{"compound": "gas-phase dissociative electron attachment e⁻ + Si(OMe)(OEt) → Si(OMe) + OEt⁻", "method": "PBE0-D3(BJ)//ωB97X-D3(BJ)", "remark": "not checked against measurements", "thermochemical onset at 0 K [eV]": 3.04}
{"compound": "the gas-phase dissociative electron attachment e⁻ + SnF(NH2) → Sn(NH2) + F⁻", "method": "r2SCAN-D4//ωB97X-D3(BJ)", "remark": "not checked against measurements", "thermochemical onset at 0 K [eV]": 1.96}
{"compound": "gas-phase dissociative electron attachment e⁻ + Zr(MeCp)2Me(OMe) → Zr(MeCp)2(OMe) + CH3⁻", "method": "r2SCAN-D4//ωB97X-D3(BJ)", "remark": "not checked against measurements", "thermochemical onset at 0 K [eV]": 2.43}
{"compound": "reaction SnOI(g) + e⁻ → SnI(g) + O⁻(g)", "method": "ωB97M-V//ωB97X-D3(BJ)", "remark": "not checked against measurements", "thermochemical onset at 0 K [eV]": 1.86}
{"compound": "gas-phase dissociative ionization e⁻ + borazine → H5B3N3⁺ (SMILES [B]1NBNBN1) + H + 2 e⁻", "method": "ωB97M-V//ωB97X-D3(BJ)", "remark": "not checked against measurements", "thermochemical onset at 0 K [eV]": 11.21}
{"compound": "gas-phase ion-pair formation e⁻ + PHMe2 → PMe2⁺ + H⁻ + e⁻", "method": "B2GP-PLYP-D3(BJ)//ωB97X-D3(BJ)", "remark": "not checked against measurements", "thermochemical onset at 0 K [eV]": 10.69}
{"compound": "gas-phase dissociative electron attachment e⁻ + MoCl2(NCMe)2 → MoCl(NCMe)2⁻ (rearranged) + Cl", "system": "NCMe: acetonitrile", "method": "PBE0-D3(BJ)//ωB97X-D3(BJ)", "remark": "not checked against measurements", "thermochemical onset at 0 K [eV]": 2.23}
{"compound": "the gas-phase dissociative electron attachment e⁻ + ZrCl4(SMe2) → ZrCl3(SMe2) + Cl⁻", "method": "B2GP-PLYP-D3(BJ)//ωB97X-D3(BJ)", "remark": "not checked against measurements", "thermochemical onset at 0 K [eV]": 1.30}